DFT results

| crystal | method | remark | n-type barrier height [eV] | p-type barrier height [eV] |
|---|---|---|---|---|
| DyH₂(110) (Fm3̄m) on top of Ba₂ZnBi₂(011) (Ibam) | r2SCAN+rVV10 with HSE06 band edges | this method failed a lab check: a barrier's change between two metals on one substrate; 4f levels left out | 0.0587 | -0.0268 |